Simulation summary

Crystal  Symmetry  Theory  Maximum local magnetic moment [Bohr magnetons]  μ_0M [T]  Magnitude of the spin polarization at the Fermi level [%]  Energy gain of the FM state over the most stable alternative spin configuration [meV per magnetic atom]
Fe₆BeSi  P6̄m2  r²SCAN  2.54  1.88  38  74